1. Mo diffusion along the (11-23)[1-100] symmetric tilt grain boundary in hcp Ru: r²SCAN (remark: this method missed its lab check) [1-100] diffusion activation energy, migration plus any defect formation 2.69 eV, [11-2-2] diffusion activation energy, migration plus any defect formation 2.95 eV
2. N diffusion along the Σ11 (113)[1-10] symmetric tilt grain boundary in fcc Ir: r²SCAN (remark: this method missed its lab check) [1-10] diffusion activation energy, migration plus any defect formation 1.25 eV, [33-2] diffusion activation energy, migration plus any defect formation 1.54 eV, activation energy difference relative to bulk diffusion, along the easiest direction -1.01 eV, Qgb − Qv + E_seg (minimum over directions, E_seg < 0 for segregation) -1.51 eV
3. O diffusion along the coincidence interface of W(110) with N-terminated TiN(111), matched at 14:13 surface cells, rotated by 0.8°, TiN strained by 0.8% and -2.2%: RPBE (remark: the same calculation in r2SCAN missed its lab check; an idealized interface) [-111] diffusion activation energy, migration plus any defect formation 1.83 eV, [1-12] diffusion activation energy, migration plus any defect formation 1.83 eV, activation energy difference relative to bulk diffusion, along the easiest direction 1.62 eV, Qgb − Qv + E_seg (minimum over directions, E_seg < 0 for segregation) -0.92 eV
4. diffusive transport of silver along the Σ3[1-10](112) symmetric tilt GB in rhodium (fcc): r²SCAN (remark: this method missed its lab check) [1-10] diffusion activation energy, migration plus any defect formation 2.43 eV, [11-1] diffusion activation energy, migration plus any defect formation 2.64 eV, activation energy difference relative to bulk diffusion, along the easiest direction -1.02 eV, Qgb − Qv + E_seg (minimum over directions, E_seg < 0 for segregation) -1.39 eV
5. Mg grain-boundary diffusion in fcc Cu along the Σ5 (310)[001] symmetric tilt boundary: PBEsol (remark: the same calculation in r2SCAN missed its lab check) [1-30] diffusion activation energy, migration plus any defect formation 1.77 eV